| compound | symmetry | functional | formation energy [eV/atom] | lab value |
|---|---|---|---|---|
| Pd2ZnTl | I4/mcm | DFT-r2SCAN | -0.28 | - |
| delafossite CoPdO2 | R-3m | DFT-PBE | -0.84 | - |
| NiBaP2 | #63 | DFT-r2SCAN | -0.91 | - |
| AlPdLu | #194 | DFT-r2SCAN | -0.82 | - |
| Sn2Mn5Li | #123 | DFT-r2SCAN | -0.10 | - |
| RuC3O3I2 | #12 | r2SCAN+rVV10 | -0.67 | - |
| CsSrCl3 | Imma | DFT-PBE | -2.35 | - |
| Pm4Lu2O9 | Cm | DFT-r2SCAN | -3.71 | - |
| Ir2UAs2 | #129 | DFT-r2SCAN | -0.61 | - |
| Na2FeCl4 | Cmmm | r2SCAN+rVV10 | -1.71 | - |
| tetragonal BiLaOS2 | - | r2SCAN+rVV10 | -1.98 | - |
| CrNb2O6 | P42/mnm | r2SCAN+U+rVV10 | -2.79 | - |
| V2Fe2O7 | #12 | DFT-PBE | -1.87 | - |
| Ga3NiSc3Ge2 | #189 | DFT-r2SCAN | -0.72 | - |
| AuSr2P2 | #194 | DFT-PBE | -0.94 | - |
| TcNiO3 | #2 | r2SCAN+U | -1.53 | - |
| BaClF | #194 | r2SCAN0 | -3.65 | - |
| ZnRh2Li | #225 | DFT-r2SCAN | -0.20 | - |
| Y2RbH7 | #164 | DFT-PBE | -0.38 | - |
| HgCoZr6Se | #174 | DFT-r2SCAN | -0.50 | - |
| CrYCaO4 | #7 | r2SCAN+U | -3.21 | - |
| AuCa2P2 | #127 | DFT-r2SCAN | -0.92 | - |
| CaCO3 | #160 | DFT-r2SCAN | -2.38 | CaCO3 (calcite, R-3c): formation enthalpy -1206.9 kJ/mol (298 K) |
| Lu2MnCrO7 | Imma | r2SCAN+U | -2.91 | - |